Simulation summary

Q: What does DFT-PBEsol give for ordered Ga0.4Al0.6P0.4As0.6 [R3m, no. 160]?
A: The average volume per atom is 22 Å³ per atom.

Task: estimate the DFT (LDA) result for ordered GaP0.25As0.25Sb0.5 [Pmm2, no. 25] (-0.75% uniaxial strain along [010]).
Answer: average volume per atom 24 Å³ per atom